According to binary-encounter-Bethe (BEB) theory on G0W0 levels//ωB97X-D3(BJ), gaseous Sn(vinyl) (name: vinyltin) (remark: not checked against measurements) has a Maxwell-averaged electron ionisation rate coefficient ⟨σv⟩ at T_e = 2 eV of 1.4e-15 m³/s, a Maxwell-averaged electron ionisation rate coefficient ⟨σv⟩ at T_e = 3 eV of 6.6e-15 m³/s, a Maxwell-averaged electron ionisation rate coefficient ⟨σv⟩ at T_e = 5 eV of 2.8e-14 m³/s and a Maxwell-averaged electron ionisation rate coefficient ⟨σv⟩ at T_e = 10 eV of 1e-13 m³/s.

According to binary-encounter-Bethe (BEB) theory on G0W0 levels//ωB97X-D3(BJ), gaseous IrO3 (name: iridium trioxide) (remark: not checked against measurements) has a Maxwell-averaged electron ionisation rate coefficient ⟨σv⟩ at T_e = 2 eV of 9.5e-17 m³/s, a Maxwell-averaged electron ionisation rate coefficient ⟨σv⟩ at T_e = 3 eV of 1e-15 m³/s, a Maxwell-averaged electron ionisation rate coefficient ⟨σv⟩ at T_e = 5 eV of 8.4e-15 m³/s and a Maxwell-averaged electron ionisation rate coefficient ⟨σv⟩ at T_e = 10 eV of 5.2e-14 m³/s.

According to binary-encounter-Bethe (BEB) theory on G0W0 levels//ωB97X-D3(BJ), gaseous MnBr(CO)4 (name: bromotetracarbonylmanganese) (remark: not checked against measurements) has a Maxwell-averaged electron ionisation rate coefficient ⟨σv⟩ at T_e = 2 eV of 5.5e-16 m³/s, a Maxwell-averaged electron ionisation rate coefficient ⟨σv⟩ at T_e = 3 eV of 3.9e-15 m³/s, a Maxwell-averaged electron ionisation rate coefficient ⟨σv⟩ at T_e = 5 eV of 2.4e-14 m³/s and a Maxwell-averaged electron ionisation rate coefficient ⟨σv⟩ at T_e = 10 eV of 1.2e-13 m³/s.

According to binary-encounter-Bethe (BEB) theory on G0W0 levels//ωB97X-D3(BJ), gaseous Os(OH)3 (name: trihydroxoosmium) (remark: not checked against measurements) has a Maxwell-averaged electron ionisation rate coefficient ⟨σv⟩ at T_e = 2 eV of 7.2e-16 m³/s, a Maxwell-averaged electron ionisation rate coefficient ⟨σv⟩ at T_e = 3 eV of 4.2e-15 m³/s, a Maxwell-averaged electron ionisation rate coefficient ⟨σv⟩ at T_e = 5 eV of 2.2e-14 m³/s and a Maxwell-averaged electron ionisation rate coefficient ⟨σv⟩ at T_e = 10 eV of 9.7e-14 m³/s.

According to binary-encounter-Bethe (BEB) theory on G0W0 levels//ωB97X-D3(BJ), gaseous InF (name: indium monofluoride) (remark: not checked against measurements) has a Maxwell-averaged electron ionisation rate coefficient ⟨σv⟩ at T_e = 2 eV of 1.4e-16 m³/s, a Maxwell-averaged electron ionisation rate coefficient ⟨σv⟩ at T_e = 3 eV of 1.1e-15 m³/s, a Maxwell-averaged electron ionisation rate coefficient ⟨σv⟩ at T_e = 5 eV of 6.8e-15 m³/s and a Maxwell-averaged electron ionisation rate coefficient ⟨σv⟩ at T_e = 10 eV of 3.5e-14 m³/s.

At the binary-encounter-Bethe (BEB) theory on G0W0 levels//ωB97X-D3(BJ) level, gaseous Zr(GeH3)Cl3 (name: trichloro(germyl)zirconium) (remark: not checked against measurements) shows a Maxwell-averaged electron ionisation rate coefficient ⟨σv⟩ at T_e = 2 eV of 4.6e-16 m³/s, a Maxwell-averaged electron ionisation rate coefficient ⟨σv⟩ at T_e = 3 eV of 4.2e-15 m³/s, a Maxwell-averaged electron ionisation rate coefficient ⟨σv⟩ at T_e = 5 eV of 2.8e-14 m³/s and a Maxwell-averaged electron ionisation rate coefficient ⟨σv⟩ at T_e = 10 eV of 1.5e-13 m³/s.

According to binary-encounter-Bethe (BEB) theory on G0W0 levels//ωB97X-D3(BJ), gaseous YCl (name: yttrium monochloride) (remark: not checked against measurements) has a Maxwell-averaged electron ionisation rate coefficient ⟨σv⟩ at T_e = 2 eV of 2.5e-15 m³/s, a Maxwell-averaged electron ionisation rate coefficient ⟨σv⟩ at T_e = 3 eV of 1e-14 m³/s, a Maxwell-averaged electron ionisation rate coefficient ⟨σv⟩ at T_e = 5 eV of 3.6e-14 m³/s and a Maxwell-averaged electron ionisation rate coefficient ⟨σv⟩ at T_e = 10 eV of 1.1e-13 m³/s.

At the binary-encounter-Bethe (BEB) theory on G0W0 levels//ωB97X-D3(BJ) level, gaseous WF4(OH) (name: tetrafluoro(hydroxo)tungsten) (remark: not checked against measurements) shows a Maxwell-averaged electron ionisation rate coefficient ⟨σv⟩ at T_e = 2 eV of 9.1e-17 m³/s, a Maxwell-averaged electron ionisation rate coefficient ⟨σv⟩ at T_e = 3 eV of 8.7e-16 m³/s, a Maxwell-averaged electron ionisation rate coefficient ⟨σv⟩ at T_e = 5 eV of 7.4e-15 m³/s and a Maxwell-averaged electron ionisation rate coefficient ⟨σv⟩ at T_e = 10 eV of 5.1e-14 m³/s.